First-principles data

crystal  case  method  remark  quadrupole coupling C_Q of ¹¹⁵In [MHz]  field-gradient asymmetry η
glassy InGaZnO4  In atom (with a share of the trapped electrons; neighbours O at 2.13, 2.15 and 2.18 Å; nearest metal Ga at 2.95 Å; 4.61 Å from the defect) at interstitial H (charge -1; as a hydroxyl; nearest metals Ga at 2.2 Å, Ga at 2.5 Å, Ga at 2.7 Å, Zn at 2.8 Å and In at 3.0 Å)  LAK on r²SCAN geometries  such values missed their lab check, which had only other elements; a learned potential made the glass; metals trap two of the electrons, and in HSE06 such forms are almost never as stable as charge +1; includes a lasting rearrangement of the glass  305  0.85